First-principles data

Crystal, Space group, System, Functional, Remark, Result
zinc blende ZnO co-doped with 25% Na and 25% Ga on the cation sites, -, "fully relaxed Zn24Na12Ga12O48 supercell, one special quasi-random structure", HSE06 on r²SCAN+rVV10 geometries, not checked against measurements, energy relative to the wurtzite-type (B4) structure 33.1 meV per formula unit
OH-terminated amorphous HfO2 (6.7 OH nm⁻²), -, "reaction [C4H9N]H* + HfCp(NMe2)3 → [C4H9N]Hf(C5H5)(NMe2)2* + HNMe2 (HfCp(NMe2)3 = (cyclopentadienyl)tris(dimethylamido)hafnium) at a full inhibitor layer of butylamine (bound by BuNH2 + OH* → C4H10N* + H2O; 4.2 per nm²), surface cell area 1.19 nm²", r²SCAN+rVV10, not checked against measurements; one patch of a glass that a learned potential made, "ΔE_rxn (separated reactants → adsorbed products) 1.38 eV; overall reaction energy, separated reactants to separated products 1.00 eV"
Ru(0001) (clean surface), -, "inhibitor layer of 1,2,4-triazole (bound by triazole → C2H3N3*), A = 1.57 nm², θ = 0.6 molecules nm⁻²", r²SCAN+rVV10, -, work function φ 4.50 eV
reaction MoOF⁺(g) → MoF(g) + O⁺(g), -, -, ωB97M-V//ωB97X-D3(BJ), not checked against measurements, E_diss at 0 K 11.71 eV
ScSi (scandium monosilicide), "Cmcm, No. 63", off-center substitutional Si at the Sc site, PBEsol + defect scattering theory, not checked against measurements, direction-averaged residual resistivity per atomic percent in the dilute limit 37.0 μΩ cm per at.%
a-InGaZnO4 cooled at a rate of 270 × 10¹² K/s, -, "O atom (neighbours Ga at 1.83 Å (which has 4 O), In at 2.20 Å (5 O), In at 2.26 Å (7 O), In at 2.41 Å (5 O); 3.68 Å from the defect) at an O vacancy holding one H (charge 0; as H on metal; the missing O was bonded to 1 In, 1 Ga and 2 Zn; nearest metals Zn at 1.7 Å, In at 2.1 Å, Ga at 2.3 Å, Zn at 2.4 Å and In at 3.4 Å)", HSE06 on r²SCAN geometries, not checked against measurements; a learned potential made the glass; it may ionize in a larger cell; this form is never the stable one in HSE06, ¹⁷O a_iso -66.0 MHz; smallest-magnitude ¹⁷O A-tensor principal component -56.2 MHz; ¹⁷O hyperfine principal value (intermediate in magnitude) -56.3 MHz; ¹⁷O hyperfine tensor eigenvalue of greatest magnitude -85.5 MHz
amorphous 1:3:2 indium-gallium-zinc oxide, -, "O atom (bonded to 2 Ga and 1 Zn; 2.94 Å from the defect) at an O vacancy (charge +2; the missing O was bonded to 1 In, 1 Ga and 2 Zn; nearest metals In at 2.4 Å, Zn at 2.5 Å, Zn at 2.8 Å, Ga at 3.0 Å and Ga at 3.3 Å)", r2SCAN, such values missed their lab check; a learned potential made the glass, oxygen-17 quadrupolar coupling C_Q -5.27 MHz; quadrupole asymmetry parameter η 0.74
vacuum-separated Hf0.5Zr0.5O2 (112) slab containing 8 cation planes and constructed from the tetragonal structure (space group P42/nmc), -, "alternating Hf/Zr planes, NH replacing O at a coverage of 3 per 37 Å² per side, indexed to a 3.6 × 3.6 × 5.2 Å cell", LDA on r²SCAN+rVV10 geometries, not checked against measurements; sensitive to the arrangement of H, unsigned vacuum potential jump ΔV_vac between opposite faces 0.01 eV
the gas-phase dissociative electron attachment e⁻ + SMe → H2CS⁻ + H, -, parent molecule: methanethiyl radical, ωB97M-V//ωB97X-D3(BJ), not checked against measurements, 0 K thermochemical threshold energy 1.71 eV
β-gallia, "C2/m, No. 12", "Sb_Ga defect, defect of charge +2 on the octahedral gallium site, ignoring scattering by free electrons and holes, mean over crystal directions", r²SCAN + T-matrix and Boltzmann transport, this method missed its lab check on dopants that give free carriers; the defect's scattering is probably a little low, "κL at 300 K with 1 × 10¹⁷ defects/cm³ 18.7 W/m·K; κph (T = 300 K, n_def = 1 × 10¹⁸ cm⁻³) 18.7 W/m·K; lattice thermal conductivity at 300 K for a defect concentration of 1 × 10¹⁹ cm⁻³ 18.5 W/m·K; lattice thermal conductivity at 300 K for a defect concentration of 1 × 10²⁰ cm⁻³ 17.0 W/m·K; phonon thermal conductivity at 300 K and a defect density of 1 × 10²¹ cm⁻³ 11.2 W/m·K"
gas-phase insertion Pt(CH3)2(cod) + SiF2 → Pt(SiF2CH3)(CH3)(cod), -, "cod: 1,5-cyclooctadiene", transition-state theory with Eckart tunneling on ωB97M-V//ωB97X-D3(BJ), "this method missed its lab check on rates; overstated, as the saddle lies below the reactants; may be far slower at low pressure", common logarithm of the high-pressure limiting rate coefficient in cm³ molecule⁻¹ s⁻¹ at 100 °C -12.5; common logarithm of the high-pressure limiting rate coefficient in cm³ molecule⁻¹ s⁻¹ at 200 °C -13.2; common logarithm of the high-pressure limiting rate coefficient in cm³ molecule⁻¹ s⁻¹ at 300 °C -13.5; common logarithm of the high-pressure limiting rate coefficient in cm³ molecule⁻¹ s⁻¹ at 400 °C -13.8
gas-phase dissociation W(NtBu)2 → W(NtBu) + NtBu, -, -, r²SCAN-D4//ωB97X-D3(BJ), not checked against measurements, BDE(0 K) 5.52 eV
gas-phase dissociative ionization e⁻ + PMe2Ph → PMePh⁺ + CH3 + 2 e⁻, -, -, PBE0-D3(BJ)//ωB97X-D3(BJ), not checked against measurements, 0 K thermochemical threshold energy 10.09 eV
3C-carborundum, "F-43m, No. 216", La_Si defect, r²SCAN with HSE06 band edges, a lower state may be missing; less sure for a partly filled d or f shell; this method missed its lab check, (0/+1) defect level above the top of the valence band 0.76 eV; (0/+1) defect level below the bottom of the conduction band 1.47 eV
amorphous 4:2:3 indium-gallium-zinc oxide, -, "O atom (bonded to 2 Ga and 1 Zn at 1.85 to 1.89 Å), quenched structure 6, no defects", LAK on r²SCAN geometries, such values missed their lab check; a learned potential made the glass, oxygen-17 quadrupolar coupling C_Q 4.43 MHz
gaseous InEt(hmds), -, name: (bis(trimethylsilyl)amido)(ethyl)indium, ωB97X-D3(BJ), -, In(center)–C(ligand) distance 2.204 angstrom; distance between the indium and nitrogen atoms 2.085 angstrom; θ_C-In-N 112 degrees
the reaction CH3C(O)NCH2* → CH3C(O)NCH* + H* on Cu(111), -, -, harmonic transition-state theory on RPBE//rev-vdW-DF2, -, "log10(kf/s⁻¹) at 200 °C 0.5; log10(kf/s⁻¹) at 300 °C 2.7; log10(kf/s⁻¹) at 400 °C 4.4; log10 of the reverse rate coefficient in s⁻¹ per surface site at 300 °C, for unit coverages of the reacting species 8.4; log10 of the reaction probability per gas-surface collision at 300 °C -15.6"
delta-Ni5Ga3, -, "(100) top surface, current along [001], single crystal, fully diffuse surfaces, setting with a < b", r²SCAN + a Boltzmann size-effect model, not checked against measurements; its bulk resistivity comes from a calculation that missed its lab check, electrical resistivity at T = 295 K for a square cross-section interconnect line with 5 nm width 34.2 μΩ·cm; electrical resistivity at T = 295 K for a square cross-section interconnect line with 10 nm width 23.9 μΩ·cm; electrical resistivity at T = 295 K for a square cross-section interconnect line with 20 nm width 18.3 μΩ·cm
a-Si3N4 slab terminated by NH2 (4.3 nm⁻²) and NH (4.3 nm⁻²), -, "reaction N-H* + WF6 → N-WF5* + HF at a full inhibitor layer of acetic acid (bound by AcOH + NH2* → C2H3O2* + NH3; 4.3 per nm²), surface cell area 1.16 nm²", rev-vdW-DF2//r²SCAN+rVV10, not checked against measurements; its edge-sharing tetrahedra may be unusually reactive; one patch of a glass that a learned potential made; the slab has a lower form, "transition-state level, with the zero of energy at the separated reactants 0.92 eV; Ea from the adsorbed state 1.29 eV; ΔE‡ shift of the TS level by the inhibitor (inhibited − uninhibited, best site on each) 1.24 eV; ΔE_rxn (separated reactants → adsorbed products) -0.33 eV; overall reaction energy, separated reactants to separated products 0.11 eV"
reaction CHNH2* → NH2* + CH* on Si/Ti-terminated C54-TiSi2(131) (axes a < b < c), -, -, harmonic transition-state theory on RPBE//rev-vdW-DF2, -, "log10(kf/s⁻¹) at 200 °C 6.5; log10(kf/s⁻¹) at 300 °C 7.7; log10(kf/s⁻¹) at 400 °C 8.6; log10 of the reverse rate coefficient in s⁻¹ per surface site at 300 °C, for unit coverages of the reacting species 1.3"
the gas-phase dissociative electron attachment e⁻ + AsCl2Br → AsClBr⁻ + Cl, -, -, B2GP-PLYP-D3(BJ)//ωB97X-D3(BJ), not checked against measurements; a ground state's spin is unsure, 0 K thermochemical threshold energy 1.30 eV
an O vacancy in a stack of amorphous Al2O3 between W(110) electrodes with 6.2 more O per nm², -, "3.8 Å from the electrode's outer plane at interface 1, in the amorphous Al2O3, at a site bonded to 3 Al, 8.8×10¹³ per cm²", HSE06, one site in one model; only metastable here; includes a wider rearrangement of the stack; not checked against measurements, "formation energy with the electron reservoir at the electrode Fermi level and O2 molecules as the atomic reservoir 6.42 eV; O scavenging energy, site to electrode interstitial (negative if favorable) 7.18 eV; interface segregation energy of O from this site, nearer interface (negative if favourable) 2.24 eV"
Si3N4 on Si(001), -, Si atom (bonded to 1 H at 1.48 Å and 3 Si at 2.31 to 2.34 Å; bonded to the added H; 5.4 Å into the Si from the interface) at a Si vacancy with added 2 H (charge -1; spin moment 1 μB; 4.3 Å into the Si from the interface) in a stack, PBEsol ΔSCF on HSE06 geometries, atoms' shifts narrowly missed their lab check; one small model of the interface; the frozen core made Si's shifts 12% too large in test molecules, "Si 2p ΔBE (initial-state part, ref. mean BE inside the Si without the defect) -0.59 eV; contribution of final-state effects to ΔEB(Si 2p), measured from the mean EB inside the Si without the defect 0.16 eV"
isolated Ar⁰–Ag⁰ atom pair, -, "state: lowest found, energy reference: free atoms", scalar-relativistic r²SCAN, not checked against measurements, energy relative to the separated atoms at R = 0.25 Å 8917.2 eV; energy relative to the separated atoms at R = 0.3 Å 5950.6 eV; energy relative to the separated atoms at R = 0.35 Å 4076.5 eV; energy relative to the separated atoms at R = 0.4 Å 2845.5 eV; energy relative to the separated atoms at R = 0.45 Å 2052.8 eV; energy relative to the separated atoms at R = 0.5 Å 1520.3 eV